{"compound": "diffusion of the Cu vacancy along the (101)[010] symmetric tilt grain boundary in θ-CuAl2", "method": "RPBE", "remark": "not checked against measurements; a lower structure of the clean boundary exists", "migration energy along [010] [eV]": 0.89, "migration energy along [-101] [eV]": 0.89, "lowest-direction migration energy relative to bulk [eV]": 0.23, "migration barrier in the easiest direction minus the bulk's, plus the segregation energy [eV]": 0.15}
{"compound": "TaC", "space_group": "No. 225", "system": "vacancy-mediated Ge diffusion, on the C sublattice, in a pair with one C vacancy", "method": "RPBE on r2SCAN geometries", "remark": "not checked against measurements; activation energies built on it missed their lab check", "3D migration barrier [eV]": 3.52, "highest transition-state energy among the impurity hops, referenced to the ground-state impurity–vacancy complex [eV]": 3.52}
{"compound": "Ni", "space_group": "No. 225", "system": "interstitial O diffusion, path: the lowest for long-range travel", "method": "DFT-PBEsol", "activation energy for migration [eV]": 0.60}
{"compound": "CaSi", "space_group": "Cmcm", "system": "interstitial Ca", "method": "DFT (r2SCAN)", "remark": "this method missed its lab check on diffusion in compounds; uses lower magnetic states in which it wasn't relaxed", "migration barrier along the a axis [eV]": 0.77, "Qa (E_f + Em), stoichiometric crystal at 300 °C [eV]": 4.62, "activation energy for migration along [001] [eV]": 1.27, "Q∥c (formation plus migration), stoichiometric crystal at 300 °C [eV]": 5.12}
{"compound": "diffusion of the Si vacancy in bulk tetragonal MoSi2", "method": "RPBE", "remark": "the same calculation in r2SCAN missed its lab check", "diffusion barrier [eV]": 0.53}
{"compound": "Si adatom on the mixed Hf/Si-terminated HfSi(001) surface (FeB structure)", "system": "ideal bulk truncation, energetically most favorable termination", "method": "RPBE", "remark": "the same calculation in r2SCAN missed its lab check on pure metals' adatoms; this ideal face wouldn't be stable in equilibrium", "migration energy along [010] [eV]": 1.16}
{"compound": "WC", "space_group": "No. 187", "system": "interstitial Cu diffusion", "method": "PBEsol on r2SCAN geometries", "remark": "not checked against measurements", "migration energy in the (001) plane [eV]": 3.59, "upper bound on the 3D migration barrier [eV]": 5.74, "transition-state solution energy of Cu, highest saddle, vs. elemental bulk Cu [eV]": 9.93}
{"compound": "diffusion of the Ni self-interstitial along the coincidence interface of NiAl(110) with bcc Ta(110)", "system": "near-coincidence match 2:3, rotated through 0°, Ta layer strained in plane by 0.1% and 0.1%", "method": "DFT-PBEsol", "remark": "the same calculation in r2SCAN missed its lab check; an idealized interface; a path might leave an antisite behind; may depend on the cell's width", "migration energy along [1-10] [eV]": 2.13, "lowest-direction migration energy relative to bulk [eV]": 0.20, "migration barrier in the easiest direction minus the bulk's, plus the segregation energy [eV]": -2.95}
{"compound": "the Ni vacancy on Si-terminated MnP-type NiSi(011)", "system": "ideal cut, lowest-energy termination", "method": "DFT-PBEsol", "remark": "the same calculation in r2SCAN missed its lab check on pure metals' adatoms; a lower path may exist", "migration energy along [100] [eV]": 1.15, "Arrhenius activation energy for diffusion (formation + migration) in direction [100], stoichiometric material at 300 °C [eV]": 1.90}
{"compound": "fcc Ir", "system": "diffusion of Ir-site Pt via Ir vacancies, path: the lowest for long-range travel", "method": "DFT (r2SCAN)", "activation energy for migration [eV]": 2.70}
{"compound": "AlIr", "space_group": "No. 221", "system": "Ir on Al's site paired with one Al vacancy", "method": "RPBE", "remark": "the same calculation in r2SCAN missed its lab check on diffusion in compounds", "activation energy for migration [eV]": 1.56}
{"compound": "single scandium atom adsorbed on the aluminum-terminated (100) face of ScAl in the CsCl structure", "system": "ideal bulk truncation, energetically most favorable termination", "method": "RPBE", "remark": "the same calculation in r2SCAN missed its lab check on pure metals' adatoms; its lowest form is Sc on Al's site plus Al adatom; uses lower magnetic states in which it wasn't relaxed", "hopping barrier [eV]": 0.74, "Q (E_f + Em) for the stoichiometric crystal at 300 °C [eV]": 1.28, "saddle-point energy relative to the unreconstructed defect [eV]": 0.68}
{"compound": "alpha-Al2O3", "system": "diffusion of Al-site Sc via Al vacancies, path: the lowest for long-range travel, charge -3", "method": "DFT (r2SCAN)", "remark": "not checked against measurements", "activation energy for migration [eV]": 2.48}
{"compound": "Ta2C", "space_group": "No. 164", "system": "vacancy-mediated Si diffusion, on the Ta sublattice, in a pair with one Ta vacancy", "method": "HSE06 on r2SCAN geometries", "remark": "not checked against measurements; a hybrid on so coarse a k-mesh is unreliable in a metal; activation energies built on it missed their lab check", "migration energy in the (001) plane [eV]": 3.93, "highest transition-state energy among the impurity hops, referenced to the ground-state impurity–vacancy complex [eV]": 3.93}
{"compound": "WSi2", "space_group": "No. 139", "system": "interstitial Pt diffusion", "method": "optB86b-vdW on r2SCAN geometries", "remark": "not checked against measurements", "migration energy in the (001) plane [eV]": 3.47, "upper bound on the 3D migration barrier [eV]": 3.88}
{"compound": "TiSi2", "space_group": "Fddd", "system": "Mg migration by the vacancy mechanism, on Si's site, paired with a vacancy of Si, axes a < b < c", "method": "DFT (r2SCAN)", "remark": "not checked against measurements; activation energies built on it missed their lab check", "3D migration barrier [eV]": 1.11, "highest transition-state energy among the impurity hops, referenced to the ground-state impurity–vacancy complex [eV]": 0.30}